Within r2SCAN, Sr2Zn2O2SeS [P3m1] (remark: signs depend on the cell's orientation) is found to have an electronic EO coefficient r33^el of -1.11 pm/V, an electronic EO coefficient r51^el of -0.13 pm/V, an electronic EO coefficient r13^el of -0.10 pm/V and an electronic EO coefficient r22^el of -0.12 pm/V.